DFT results

Q: What does HSE06-D3(BJ)//r2SCAN+rVV10 give for the reaction HfH2* + F* + SiH4(g) → HfH3* + SiH3F(g) at the added Hf atom (originally bonded to 6 F) on HfF4(100) with one added HfF4 unit (1.52 nm² cell) (remark: not checked against measurements)?
A: The reaction energy of the ligand's uptake is 0.79 eV.